{"formula": "clean (110) surface of molybdenum", "case": "O atom (bonded to S, and to Mo of the surface; one of 2 alike) of intact adsorbed MeSO3H, adsorbed at a surface density of 0.89 × 10¹⁴ per cm²", "xc": "r²SCAN+rVV10", "remark": "at best metastable, as a reacted form is lower", "interatomic distance between bonded O and S atoms [Å]": 1.46, "r(O_ads–Mo_surf) [Å]": 2.35, "vertical distance above the highest heavy atom of the adsorbate-free surface [Å]": 2.4}
{"formula": "bare Rh(111)", "case": "O atom (bonded to S) of intact adsorbed SO2, coverage 1.01 per nm²", "xc": "r²SCAN+rVV10", "interatomic distance between bonded O and S atoms [Å]": 1.45, "vertical distance above the highest heavy atom of the adsorbate-free surface [Å]": 3.0}
{"formula": "a-HfO2 functionalized with OH at 6.7 groups/nm²", "case": "O atom (in CH3O3S; bonded to S) of reacted MeSO3H (split into CH3O3S (on Hf) and H (on O)), adsorbed at a surface density of 0.84 × 10¹⁴ per cm²", "xc": "r²SCAN+rVV10", "remark": "one small patch, and a learned potential made the glass; other products may be lower", "interatomic distance between bonded O and S atoms [Å]": 1.45, "vertical distance above the highest heavy atom of the adsorbate-free surface [Å]": -0.6}
{"formula": "low quartz (SiO2)", "case": "S–O complex (S(O)–O(i)), q = +1, point group C1", "xc": "r2SCAN meta-GGA", "O–S bond length at the defect [Å]": 1.583, "net spin magnetic moment [Bohr magnetons]": 1}
{"formula": "clean (111) surface of iridium", "case": "O atom (bonded to S, and to Ir of the surface) of intact adsorbed SO2, adsorbed at a surface density of 0.98 × 10¹⁴ per cm²", "xc": "r²SCAN+rVV10", "interatomic distance between bonded O and S atoms [Å]": 1.54, "r(O_ads–Ir_surf) [Å]": 2.14, "vertical distance above the highest heavy atom of the adsorbate-free surface [Å]": 2.1}
{"formula": "bare RuAl(110)", "case": "O atom (in OS; bonded to S, and to Al and Ru of the surface) of reacted SOCl2 (split into OS (on Al and Ru) and 2 × Cl (on Al and Ru)), coverage 1.00 per nm²", "xc": "r²SCAN+rVV10", "remark": "other products may be lower", "interatomic distance between bonded O and S atoms [Å]": 1.72, "r(O_ads–Al_surf) [Å]": 1.85, "r(O_ads–Ru_surf) [Å]": 2.32, "vertical distance above the highest heavy atom of the adsorbate-free surface [Å]": 1.6}
{"formula": "α-Al2O3 (0001) (hydroxylated, bridging OH: 15.3 nm⁻²)", "case": "O atom (in CH3O3S; bonded to S; accepting 2 H bonds from O; one of 2 alike) of the adsorbed product of the step OH* + MeSO3H → O3SMe* + H2O, adsorbed at a surface density of 0.73 × 10¹⁴ per cm²", "xc": "r²SCAN+rVV10", "remark": "the product may have lower forms", "interatomic distance between bonded O and S atoms [Å]": 1.45, "d_min(H···A) for H-bonds accepted from O [Å]": 2.14, "vertical distance above the highest heavy atom of the adsorbate-free surface [Å]": 2.3}
{"formula": "bare NiAl (110) substrate", "case": "O atom (bonded to S, and to Al and Ni of the surface) of intact adsorbed SO2, adsorbed at a surface density of 1.08 × 10¹⁴ per cm²", "xc": "r²SCAN+rVV10", "interatomic distance between bonded O and S atoms [Å]": 1.65, "r(O_ads–Al_surf) [Å]": 1.84, "r(O_ads–Ni_surf) [Å]": 2.20, "vertical distance above the highest heavy atom of the adsorbate-free surface [Å]": 1.4}